First-principles data

A 2D slab of ordered GaSe0.5S0.5 was studied in PBEsol (remark: doubtful), where its ionization potential (IP) equals 6.0 eV. Within PBE, neutral gallium on the arsenic site (next to 4 In) in monoclinic In2GaAsSb2 [Pm] (24-atom cell) is found to have a mean radial displacement of the defect's first coordination shell (positive outward) of -0.010 Å and a maximum host-atom displacement of 0.071 Å. Within SCAN, the (0 0 1) surface plane of rock-salt lead(II) selenide (15.4 Å film) is found to have an electron affinity of 3.7 eV. Measurements on PbSe (Fm-3m) find an electron affinity of 4.2 eV. monoclinic BiSb3Se3Te3 [Cm] was studied in PET-MAD-S 1.6+D3(BJ) (machine-learned potential), where its formation energy from the elements equals -0.2 eV/atom. Within r2SCAN, the (10-10) surface plane of hexagonal nickel(II) selenide (12.6 Å film) is found to have a surface energy of 0.5 J/m². The (11-20) surface plane of rhombohedral ScZnInO4 [R3m] (3.4 Å film) was studied in PBEsol (remark: doubtful: it includes the strain energy of another functional's geometry), where its surface energy equals 1.0 J/m². GeSb2S2Te2 [R3m] was studied in rev-vdW-DF2, where its cell length a equals 4.087 Å, its unit cell dimension c equals 39.18 Å, its mass density equals 5.585 g/cm3, its average nearest-neighbor distance ⟨dNN⟩ equals 2.837 Å and its average interlayer distance d equals 13.06 Å. The (001) surface of rutile TiO2 [P42/mnm] (5.9 Å film) was studied in HSEsol, where its theoretical band gap Eg equals 4.2 eV. Experiment gives bulk TiO2 (rutile, P42/mnm) a band gap of 3.0 eV.